Computed values

β-silicon carbide, antimony-on-carbon substitution, 1E20 defects/cc, defect charge +1, free-carrier scattering off by r2SCAN + T-matrix and Boltzmann transport (remark: this method missed its lab check on dopants that give free carriers; the defect's scattering is probably a little low; may not be converged in the phonon mesh) → phononic thermal conductivity kph at 200 K 234 W/m·K, phononic thermal conductivity kph at 400 K 150 W/m·K, phononic thermal conductivity kph at 600 K 112 W/m·K
zinc-blende GeSi, nitrogen in an interstitial position, ordered structure, -1 charge state, defect concentration 1×10²⁰ cm⁻³, electron-phonon scattering neglected by HSE06 (partly with r2SCAN force constants) + T-matrix and Boltzmann transport (remark: the same calculation in r2SCAN missed its lab check on dopants that give free carriers; from a small supercell, whose images affect the defect strongly; the real, disordered material conducts heat much less well) → phononic thermal conductivity kph at 200 K 69.8 W/m·K, phononic thermal conductivity kph at 400 K 41.0 W/m·K, phononic thermal conductivity kph at 600 K 31.0 W/m·K
zinc-blende boron phosphide, yttrium-on-boron substitution, 1 x 10^20 uncharged defects per cm³, yttrium relaxed away from the ideal site by HSE06 (partly with r2SCAN force constants) + T-matrix and Boltzmann transport (remark: the same calculation in r2SCAN missed its lab check; may not be converged in the phonon mesh; from a small supercell, whose images affect the defect strongly) → phononic thermal conductivity kph at 200 K 168 W/m·K, phononic thermal conductivity kph at 400 K 95.9 W/m·K, phononic thermal conductivity kph at 600 K 74.7 W/m·K
MgO (magnesium oxide), germanium-on-magnesium substitution, 1 × 10²⁰ neutral defects per cubic centimeter by PBEsol (partly with r2SCAN force constants) + T-matrix and Boltzmann transport (remark: the same calculation in r2SCAN missed its lab check) → phononic thermal conductivity kph at 200 K 59.5 W/m·K, phononic thermal conductivity kph at 400 K 31.6 W/m·K, phononic thermal conductivity kph at 600 K 20.9 W/m·K